Computed values

compound & symmetry & theory & specific heat c$_{v}$ at 298 K [kJ/(kg K)] \\
\hline
BaCuF$_{5}$ & Immm & r²SCAN & 0.503 \\
Ac$_{2}$O$_{3}$ (actinium(III) oxide) & P$\bar{3}$m1 & r²SCAN & 0.218 \\
NaNdS$_{2}$ & R$\bar{3}$m & r²SCAN & 0.405 \\
MgS & P63mc & r²SCAN & 0.773 \\
RbLa$_{2}$NbO$_{6}$ & C2/m & r²SCAN & 0.370 \\
Fe$_{4}$OF$_{6}$ & P4$_{2}$/nmc & r²SCAN+U & 0.669 \\
YMgCrS4 & Imma & r²SCAN & 0.533 \\
Mg$_{14}$CoMnO$_{16}$ & P4/mmm & r²SCAN+U & 0.843 \\
ordered Mg$_{0.5}$Cd$_{0.5}$Te & Pmc2$_{1}$ & r²SCAN+rVV10 & 0.244 \\
ordered Cd$_{0.5}$Zn$_{0.5}$Te$_{0.5}$Se$_{0.5}$ & R3m & r²SCAN+rVV10 & 0.250 \\
NaZn(CO$_{3}$)(OH) & Pc & r²SCAN & 0.757 \\
MgBeS2 & I-42d & r²SCAN & 0.829 \\